First-principles data

PBEsol gives the band of the Ge-H stretch of GeH bonded to three Ge (one mode per cell) beside the reacting site before the step SiH2Cl2(g) → SiHCl2* + H* (at two bonded surface atoms (bare Ge and bare Ge)) on otherwise H-covered Ge(110) (1.4 nm² cell) an average bond length for the stretching mode of 1.558 Å. DD-PBE0 on HSE06 geometries gives a defect pair of a substitutional aluminum impurity at the silicon site and a substitutional boron impurity at the silicon site (Al$_{Si}$–B$_{Si}$) in 4H-SiC (4H polytype, charge -1, spin 1/2, on the hexagonal site of Si and the quasi-cubic site of Si, about Cs symmetry, nucleus: Al with 4 C at 1.97 to 2.02 Å, part of the defect, 3.13 Å from the atom with the most spin) an e²qQ/h of ²⁷Al of -3.30 MHz and a spin-up minus spin-down electron count in the atom's Voronoi cell of 0.007 electrons. PBEsol on HSE06 geometries gives a defect pair of a substitutional nitrogen impurity at the oxygen site and an oxygen vacancy (N$_{O}$–V$_{O}$) in MgO (charge +2, spin 1/2, about C2 symmetry, nucleus: Mg with 5 O at 2.03 to 2.11 Å and 1 N at 2.19 Å, 2.19 Å from the atom with the most spin, mean of 2 alike) a C$_Q$(²⁵Mg) of 1.50 MHz and a spin-up minus spin-down electron count in the atom's Voronoi cell of 0.031 electrons. r²SCAN gives a defect pair of a substitutional nitrogen impurity at the oxygen site and a substitutional yttrium impurity at the zirconium site (N$_{O}$–Y$_{Zr}$) in HfZrO$_4$ (space group Pc) (chemically ordered alloy, most stable configuration at every charge state) (remark: not checked against measurements) a trace of the relaxation volume tensor for q = +2, E$_F$ at the VBM of 11.8 Å3, a relaxation volume ΔV$_{rel}$ of the +2 charge state, Fermi energy at the conduction band edge of 16.0 Å3, a gradient of formation energy against tensile biaxial strain, (001) plane, charge +2, p-type limit (E$_F$ at VBM) of -240 meV/% and a formation energy change per unit tensile strain under [100] uniaxial stress, q = +2, E$_F$ at the valence band maximum of -43 meV/%.